Computed values

- amorphous SrTiO3, reaction Ti-O + HCl → Ti-Cl + H-O of one molecule with one Ti-O bond, at one 1.79 Å bond picked for a low transition state, with the attacked Ti bonded to 5 O, and the leaving O to 2 Ti and 1 Sr at angles of 106° and 157° to the bond, in the product: r2SCAN+rVV10 (remark: a learned potential made the glass; other bonds change too; the molecule falls apart with no barrier; the attacked bond doesn't fully break) r(Ti_attacked–O_leaving) 2.03 Å, distance between the attacked Ti and the Cl of the molecule 2.49 Å, distance between the attacking molecule's chlorine and the transferring hydrogen 2.39 Å, r(leaving O···transferred H) 0.99 Å